AlPt9Mn2 (P4/mmm, No. 123) by r2SCAN -> per-atom electron population of the occupied Mn(3d) states 5.5, normalized first moment of the occupied Mn 3d projected density of states about EF -2.89 eV, per-atom electron population of the occupied Pt(5d) states 9.0, normalized first moment of the occupied Pt 5d projected density of states about EF -3.55 eV, per-atom electron population of the occupied Al(3p) states 2.1, normalized first moment of the occupied Al 3p projected density of states about EF -5.08 eV
C2H2O4 (P21/c) by r2SCAN+rVV10 -> per-atom electron population of the occupied C(2p) states 1.7, band center ε_2p − E_VBM of occupied C states -6.04 eV, per-atom electron population of the occupied H(1s) states 0.4, band center ε_1s − E_VBM of occupied H states -7.89 eV, per-atom electron population of the occupied O(2p) states 4.6, band center ε_2p − E_VBM of occupied O states -3.76 eV
Pt12Sn3Bi (P4/mmm) by r2SCAN -> per-atom electron population of the occupied Bi(6s) states 1.8, normalized first moment of the occupied Bi 6s projected density of states about EF -11.72 eV, per-atom electron population of the occupied Bi(6p) states 2.9, normalized first moment of the occupied Bi 6p projected density of states about EF -5.78 eV
C5H6O3 (P2_1/c, No. 14) by r2SCAN+rVV10 -> per-atom electron population of the occupied C(2p) states 2.5, band center ε_2p − E_VBM of occupied C states -4.76 eV, per-atom electron population of the occupied H(1s) states 0.7, band center ε_1s − E_VBM of occupied H states -5.81 eV, per-atom electron population of the occupied O(2p) states 4.6, band center ε_2p − E_VBM of occupied O states -3.83 eV